Computed values

Formula  Symmetry  Theory  Remark  Formation energy [eV per atom]
CdCuAgGeSe3S  P1  DFT-r2SCAN  -  -0.4
Sn2Ge3Se2S3  Cm  PET-OMat-S (machine-learned potential)  -  -0.3
SnTiScN  P-3m1  DFT-r2SCAN  -  -1.3
SrPb5Se6  C2/m  PET-OMat-S (machine-learned potential)  -  -0.8
Ga4InCuTe8  P-42m  SG4  -  -0.2
AuCaSi  Pmma  optPBE-vdW  doubtful: it includes the strain energy of another functional's geometry  -0.6
LaZrCo2Pb2  P-3m1  DFT-PBEsol  -  -0.3
Pb2HgI4  C2/m  DFT-HSE06  -  -0.7
AuAg2Li3At6  P31m  DFT-r2SCAN  -  -0.8
Re3S3Se2Te  Cm  optB88-vdW  doubtful: it includes the strain energy of another functional's geometry  -0.3
MgWSe4  P2/c  DFT-PBEsol  -  -0.4
RuIr  Pmmn  DFT-HSE06  -  0.0